* a 6-layer stack of WS2 in AbA BcB AbA CaC BcB CaC stacking, sites lettered from the bottom, anions in capitals: optB86b-vdW (remark: not checked against measurements; this method probably binds layers somewhat too strongly) layer-layer binding energy per vdW interface 25.14 meV Å⁻²
* WS₂-MoS₂-WS₂ sandwich structure with AbA-BaB-AbA stacking order, stacking sequence read from the bottom up, capital letters denote anions, lattice-matched by strain: rev-vdW-DF2 (remark: not checked against measurements; this method probably binds layers somewhat too strongly) layer-layer binding energy per vdW interface 22.80 meV Å⁻²